r²SCAN gives LaPd4B (P6/mmm) an imaginary dielectric function ε_2 (interband only) at 3 eV of 13 and an imaginary dielectric function ε_2 (interband only) at 5 eV of 8.1.
r2SCAN+U shifted to the HSE06 gap predicts that ZnNiTiO9P2 (Pnma, #62) has a n(0) of 1.81, an ε_∞ of 3.27, an index of refraction at 589 nm of 1.84, a long-wavelength birefringence of 0.040, a birefringence at a wavelength of 589 nm of 0.046 and an Abbe number V_d of 36.
r2SCAN+rVV10 predicts that Cs5PtAs2 (P63/mmc) has an As 4p orbital occupancy per atom of 4.4 and a band center ε_4p − E_F of occupied As states of -1.60 eV.
r²SCAN predicts that Hf2BN (Cmcm, #63) has a hyperbolic spectral bandwidth Δ(ħω) of 0.00 eV and a mean ε2 over 800–2500 nm (interband only, no Drude term) of 35.
r²SCAN gives Al4AuBa2Ge3 (P-4m2, #115) a Ba 5p orbital occupancy per atom of 5.9, a band center ε_5p − E_F of occupied Ba states of -13.97 eV, an Au 5d orbital occupancy per atom of 9.6, a band center ε_5d − E_F of occupied Au states of -5.26 eV, an Al 3p orbital occupancy per atom of 2.1 and a band center ε_3p − E_F of occupied Al states of -4.12 eV.
r2SCAN+rVV10 gives Nb2OF8 (P2/c, #13) a shear modulus G of 7.1 GPa, a modulus of elasticity in tension of 18.6 GPa, a Poisson's ratio (μ) of 0.30, a crystallographic density D_x of 3.77 g/cm^3, a hydrostatic bulk modulus of 13.7 GPa and a universal elastic anisotropy (A_U) of 2.6.
r2SCAN+rVV10 gives C4H5CuN2S3 (P21/c) a CBM effective mass of 5.00 m_0.
r²SCAN gives Au3Rh2Y3 (P-62m, #189) an elastic constant C11 of 166 GPa, an elastic constant C12 of 94.3 GPa, an elastic constant C13 of 84.9 GPa, an elastic constant C33 of 137 GPa and an elastic constant C44 of 41.8 GPa.
r²SCAN predicts that Mg3NiRh2Sn3 (P-62m) has an elastic constant C11 of 180 GPa, an elastic constant C12 of 90.2 GPa, an elastic constant C13 of 78.5 GPa, an elastic constant C33 of 114 GPa and an elastic constant C44 of 55.2 GPa.
HSE predicts that wollastonite (calcium metasilicate) (P-1, #2) has a computed direct gap E_g^dir of 6.83 eV and a computed band gap including spin-orbit coupling of 6.66 eV.
r²SCAN gives Cu3Mn (Pmmn, #59) a computed band gap of 0.00 eV.
r²SCAN gives ZrTiMo14 (Cmmm) an imaginary dielectric function ε_2 (interband only) at 0.5 eV of 69, an imaginary dielectric function ε_2 (interband only) at 0.75 eV of 43, an imaginary dielectric function ε_2 (interband only) at 1 eV of 42, an imaginary dielectric function ε_2 (interband only) at 1.25 eV of 40, an imaginary dielectric function ε_2 (interband only) at 1.5 eV of 34 and an imaginary dielectric function ε_2 (interband only) at 2 eV of 30.
r²SCAN gives Na3GdC3O9 (Ama2, #40) an electric field gradient V_zz at Gd of -2.88 ×10²¹ V/m², an asymmetry parameter of the electric field gradient at Gd of 0.45, an abs(C_Q) for Gd of 88.3 MHz and a highest nuclear quadrupole resonance frequency of gadolinium of 45.6 MHz.
r²SCAN predicts that Nb6CsS8 (P-3, #147) has a mean atomic volume of 18.9 A^3/atom.
r²SCAN gives CaCs2F4 (I4/mmm, #139) an effective mass of holes in the a–b plane of 3.3 m_0 and a hole effective mass along the c axis of 18 m_0.
r2SCAN+rVV10 predicts that 2H-MoSe2 (P63/mmc) has a K/μ of 1.44, a speed of sound (longitudinal) of 3.77 km/s, a v_t of 2.26 km/s, an average sound speed v_avg of 2.50 km/s, a T_D of 271 K and a κ_ph,min of 0.61 W m-1 K-1.
r²SCAN predicts that Ni2Zr4S (C2/m, #12) has a g(E_F) of 0.61 per eV per atom.
r²SCAN predicts that Ag3PtLa4 (Pmm2, #25) has a R at λ = 450 nm of 42 %, a R at λ = 550 nm of 45 %, a R at λ = 633 nm of 57 % and a R at λ = 650 nm of 59 %.
r2SCAN+rVV10 gives C3H8ClNO2 (P21/c) a ⟨V_Bader⟩(C) of 7.2 Å3, a ⟨V_Bader⟩(H) of 4.8 Å3, a ⟨V_Bader⟩(O) of 15.8 Å3, a ⟨V_Bader⟩(N) of 12.2 Å3 and a ⟨V_Bader⟩(Cl) of 33.3 Å3.
r²SCAN predicts that NdGeSi (Imma) has an imaginary dielectric function ε_2 (interband only) at 0.5 eV of 65, an imaginary dielectric function ε_2 (interband only) at 0.75 eV of 54, an imaginary dielectric function ε_2 (interband only) at 1 eV of 43, an imaginary dielectric function ε_2 (interband only) at 1.25 eV of 38, an imaginary dielectric function ε_2 (interband only) at 1.5 eV of 30 and an imaginary dielectric function ε_2 (interband only) at 2 eV of 18.
r²SCAN gives the 99Ru Mössbauer spectrum of Ru4CrHf5 (Pmma, #51) a mean isomer shift δ with respect to metallic ruthenium of -0.09 mm/s.
r2SCAN+rVV10 predicts that Cs5BiO4F2 (Amm2) has a mean atoms-in-molecules (AIM) charge on Cs of 0.86 e, a mean atoms-in-molecules (AIM) charge on Bi of 2.28 e, a mean atoms-in-molecules (AIM) charge on O of -1.20 e and a mean atoms-in-molecules (AIM) charge on F of -0.88 e.
r2SCAN shifted to the HSE06 gap gives RaTe2O6 (Cmcm, #63) a refractive index n_a at 589 nm of 2.10, an index of refraction for b-polarized light (589 nm) of 1.98 and an index of refraction for c-polarized light (589 nm) of 2.07.
r²SCAN gives Ba2IrSi (P-3m1) a mean ε2 over 800–2500 nm (interband only, no Drude term) of 6.8.
r²SCAN predicts that FeAsTe (P2_1, #4) has a mean atomic volume of 18.0 A^3/atom.
r2SCAN+rVV10 predicts that InPbCsBr4 (I4mm, #107) has a Cs 5p orbital occupancy per atom of 6.0, an occupied Cs 5p band centre relative to the VBM of -7.84 eV, a Pb 6s orbital occupancy per atom of 1.9, an occupied Pb 6s band centre relative to the VBM of -6.86 eV, a Pb 6p orbital occupancy per atom of 1.5 and an In 5s orbital occupancy per atom of 2.0.
r²SCAN gives Be2MgSrH8 (P-3, #147) a ⟨V_Bader⟩(Sr) of 18.2 Å3, a ⟨V_Bader⟩(Mg) of 5.8 Å3, a ⟨V_Bader⟩(Be) of 2.1 Å3 and a ⟨V_Bader⟩(H) of 11.6 Å3.
r2SCAN+rVV10 predicts that ErNaK2Br6 (P2_1/c, #14) has a K 3p orbital occupancy per atom of 6.0, an occupied K 3p band centre relative to the VBM of -11.56 eV, an Er 5d orbital occupancy per atom of 1.7, a Br 4p orbital occupancy per atom of 5.6 and an occupied Br 4p band centre relative to the VBM of -0.94 eV.
r²SCAN gives Ca5TiSn4B10O30 (P-1, #2) an electric field gradient V_zz at Ti of -0.85 ×10²¹ V/m², an asymmetry parameter of the electric field gradient at Ti of 0.86, an abs(C_Q) for Ti of 5.06 MHz and a highest nuclear quadrupole resonance frequency of titanium of 0.999 MHz.
r²SCAN predicts that Rh3PbK3O8 (R-3m, #166) has an n-type DOS effective mass of 1.5 m_0, a conduction-band effective DOS at room temperature of 4.5e+19 cm^-3, a gap to the next-higher conduction band of 0.53 eV, an effective hole mass of 4.5 m_0, a m*_DOS,h of 11 m_0 and an effective density of states in the valence band at room temperature of 9.1e+20 cm^-3.
r²SCAN predicts that Zr2Ac5O12 (C2/m, #12) has a mean atomic volume of 17.4 A^3/atom.
r2SCAN+rVV10 predicts that SrY2Te4 (Pnma) has a formation enthalpy of -1.79 eV/atom.